formula	functional	remark	theoretical energy gap [eV]	highest occupied state energy referenced to the bulk valence-band maximum [eV]	lowest empty level relative to the bottom of the bulk conduction band [eV]
the Σ29 (423)[11-2] symmetric tilt grain boundary in rock-salt MgO	HSE06	from thin grains and few k-points, so it can be tenths of an eV off	4.93	0.28	-1.33